Computed values

compound  system  method  remark  result
glassy TiSi2O6  reaction Si-O + H2O → Si-OH + H-O of one molecule with one Si-O bond, at one 1.61 Å bond picked as typical, with the attacked Si bonded to 4 O, and the leaving O to 1 Si and 1 Ti at an angle of 139° to the bond  rev-vdW-DF2 on r2SCAN+rVV10 geometries  the same calculation in r2SCAN+rVV10 missed its lab check on reaction energies; a learned potential made the glass; other bonds change too; the search is unsure in glasses with a metal; the attacked bond doesn't fully break; counted from a lower form of the glass  energy of the product minus that of the free molecule plus the empty glass 0.21 eV
H-covered 4H-SiC(000-1) with one adatom bound to each topmost C  etch step (*Si)3CH + HCl(g) → (*Si)3CCl + H2(g) (HCl replacing H), 0.98 nm² cell  HSE06-D3(BJ)//r2SCAN+rVV10  on the hexagonally stacked one of this polytype's two terraces  theoretical energy gap Eg of the thin slab with its surface states prior to the reaction 3.52 eV; highest occupied level of the slab relative to the vacuum level before reaction -4.45 eV; vacuum-aligned LUMO level of the starting slab -0.93 eV; theoretical HOMO–LUMO gap of the thin slab at the transition state, including surface states 1.08 eV; theoretical thin-slab band gap including surface states after the reaction step and removal of any gaseous product 3.46 eV; E_HOMO − E_vac of the slab (after the step, any gaseous product desorbed) -4.94 eV